formula  space group  theory  remark  result
Ca3Y2LuRh6  Cmmm  PET-OMAD-S (machine-learned potential)  -  shear modulus (Hill average) 34.80 GPa; Young's modulus (Hill average) 92.06 GPa; highest zone-centre vibration of the computed cell 241.2 cm⁻¹; energy of mixing from CaYRh2 and CaLuRh2 in the P4/mmm structure 3.294 meV/atom; Poisson's ratio (Hill average) 0.323; longitudinal speed of sound in a polycrystal 4.099 km/s
trigonal MoTi4ZrN6  P3m1  PET-OMAD-S (machine-learned potential)  -  shear modulus (Hill average) 132.2 GPa; Young's modulus (Hill average) 340.1 GPa; elastic constant C11 429.7 GPa; elastic constant C12 150.5 GPa; elastic constant C13 212.0 GPa; elastic constant C33 382.7 GPa
tetragonal Cu3Au4  I4/mmm  EAM (force field)  doubtful: it relaxed to a cell whose proportions differ from the given one's by over 8%  shear modulus (Hill average) 32.73 GPa; Young's modulus (Hill average) 91.32 GPa; elastic constant C11 187.4 GPa; elastic constant C12 113.4 GPa; elastic constant C13 138.0 GPa; elastic constant C33 151.9 GPa
orthorhombic MoNbTa4  Amm2  MACE-MPA-0 (machine-learned potential)  -  shear modulus (Hill average) 41.97 GPa; Young's modulus (Hill average) 118.0 GPa; highest zone-centre vibration of the computed cell 194.6 cm⁻¹; energy of mixing from Nb5Mo and Ta5Mo in the Cmmm structure -12.32 meV/atom; Poisson's ratio (Hill average) 0.406; longitudinal speed of sound in a polycrystal 4.320 km/s
monoclinic Pt2ZnSi2  C2/m  PET-OMAD-S (machine-learned potential)  -  shear modulus (Hill average) 60.57 GPa; Young's modulus (Hill average) 160.6 GPa; Poisson's ratio (Hill average) 0.326; longitudinal speed of sound in a polycrystal 4.678 km/s; transverse speed of sound in a polycrystal 2.378 km/s; elastic Debye temperature 315.8 K
tetragonal YBaNO  P4/mmm  MACE-MPA-0 (machine-learned potential)  -  shear modulus (Hill average) 59.45 GPa; Young's modulus (Hill average) 148.8 GPa; elastic constant C11 197.4 GPa; elastic constant C12 68.27 GPa; elastic constant C13 57.38 GPa; elastic constant C33 148.6 GPa
trigonal SnBaSb2O8  P-3m1  PBEsol+D3(BJ)  -  shear modulus (Hill average) 18.70 GPa; Young's modulus (Hill average) 51.15 GPa; elastic constant C11 119.4 GPa; elastic constant C12 75.03 GPa; elastic constant C13 29.29 GPa
rhombohedral GaTi2C  R3m  PET-MAD-S 1.6 (machine-learned potential)  -  shear modulus (Hill average) 95.94 GPa; Young's modulus (Hill average) 232.9 GPa; elastic constant C11 274.6 GPa; elastic constant C12 71.38 GPa; elastic constant C13 69.03 GPa; elastic constant C33 253.1 GPa